crystal  case  method  remark  lower limit of the common logarithm of the Mo(110)-to-SiO2 uptake-rate ratio at 250 °C  lower limit of the common logarithm of the Mo(110)-to-SiO2 uptake-rate ratio at 400 °C  lower limit of the common logarithm of the Mo(110)-to-SiO2 uptake-rate ratio at 550 °C  upper limit of log10(R_Mo(110)/R_SiO2) for uptake at 250 °C  upper limit of log10(R_Mo(110)/R_SiO2) for uptake at 400 °C  upper limit of log10(R_Mo(110)/R_SiO2) for uptake at 550 °C
bare Mo(110) versus amorphous SiO2 with 4.1 OH per nm²  initial uptake of MoCl5 after the inhibitor butanal (100 Pa; a full layer wherever it stays), precursor at 10 Pa  transition-state theory on optB88-vdW//r2SCAN+rVV10 (no better than guessing on published processes)  r2SCAN+rVV10 missed its lab check on sticking probabilities; first steps on ideal surfaces, not a film's selectivity; one patch of a glass that a learned potential made; the limits are for a further step that takes 1 s or no time; the slab has a lower form; this approach missed its lab check on selectivity; uptake on Mo(110) is rough; uptake on SiO2 may be too low  -3.0  -6.0  -7.5  0.0  -1.5  -1.4